Compound; System; Method; Remark; Segregation energy from substitutional solution in the MoSi2 bulk (negative when the solute is bound) [eV]
Mg_Mo at the (112)[1-10] symmetric tilt grain boundary in C11b MoSi2; most compressed Mo substitutional site, solute coverage 1/0.82 nm⁻²; r2SCAN; not checked against measurements; -0.55
Mo substituting for Si at the coincidence interface of tetragonal MoSi2(110) with TiN(001); antisite defect on an Si site 0.5 Å off the interface plane, 1 antisite per 1.06 nm², 6:12 surface-cell ratio, 1.7° in-plane rotation, TiN under 2.7% and -3.8% strain; r2SCAN; "not checked against measurements; an idealized interface, with no sites tried inside the TiN"; -2.79